HSEsol run on O2SrV (R-3m), keeping the CaVO2 lattice finished: highest spin magnetic moment among all atomic sites = 2.288 μB
GGA-PBEsol run on LiRuSbZr (F-43m) finished: calculated bandgap = 1.19 eV
vdW-DF-cx+SOC run on CrFeIr2 (I-4m2) finished: density of states within about 0.2 eV of the Fermi energy = 1.319 states/eV per atom, highest spin magnetic moment among all atomic sites = 0.914 μB, largest single-atom μ_orb (magnitude) = 0.108 μB
GGA-PBEsol run on HfO8PbZr2 (I-42m) finished: calculated bandgap = 2.16 eV
DFT-LDA run on CMgN2 (R-3m), P = 12 GPa finished: orientationally averaged effective hole mass (harmonic average) = 1.166 m0
PET-OMAD-S (machine-learned potential) run on InScO3 (P63/mmc) finished: volume per atom = 12.7 A^3/atom
GGA-PBEsol run on ordered GaP0.8Sb0.2 (Imm2), (100) biaxial strain, ε = +0.5% (remark: without LO-TO splitting) finished: ω_max(Γ) = 370 cm-1
PET-OMAD-S+D3(BJ) (machine-learned potential) run on Cu3AuI4 (P-43m) finished: S-wave velocity of the polycrystalline material = 1.224 km s⁻¹, ΘD (elastic) = 138.1 K
r²SCAN run on YCrF6 (R-3), -4.5% biaxial strain in the (0001) plane finished: volume per atom = 15.4 A^3/atom
r²SCAN run on CdZn3S3Te (P3m1), at 1 GPa finished: volume per atom = 22.8 A^3/atom
LAK run on Ca2H4Pd (I4/mmm) finished: calculated bandgap = 0.57 eV
GGA-PBEsol run on Fe5Ru (Cmmm) finished: formation enthalpy = 0.08 eV per atom